At the WC level, TaInS$_2$ (P$\bar{6}$m2) shows a density of states within about 0.2 eV of the Fermi level of 0.322 states/eV per atom and a mean Fermi velocity of 4.995 10⁵ m/s.